We ran r2SCAN+rVV10 on In replacing Ag in Ru$_{2}$NiAg in Cmmm (sublattice concentration 1/9) and found that its substitution energy is -0.8 eV. We ran MS-B86bl on the (110) surface of NbV$_{5}$W$_{4}$ in P4/mmm (8.6 Å thin film) and found that its work function is 4.6 eV. We ran r2SCAN+rVV10 on a neutral Ti-on-Pd antisite in Ti$_{2}$PdAl$_{8}$ in P4/mmm (44 atoms per supercell, pure elements as reference) (remark: doubtful: it includes the strain energy of another functional's geometry) and found that its formation energy is 2.9 eV. When S substituting for Se in CdInGaSe2Te2 in C2 (1 in 10) is calculated with HSE06 hybrid DFT, the calculated widest gap near the Fermi level is 1.823 eV and the calculated gap between filled and empty levels is 1.823 eV.